Ni4N (Pm-3m), -0.8% biaxial strain in the (001) plane
functional: r²SCAN
average volume per atom: 10.0 Å3/atom

rhombohedral CuGeInO₆Si (R3)
functional: HISS
average volume per atom: 9.2 Å3/atom

TaWSi2As2 (P4mm)
functional: r²SCAN
average volume per atom: 15.7 Å3/atom

Y4Al2O (I4/mmm)
functional: r²SCAN
average volume per atom: 24.1 Å3/atom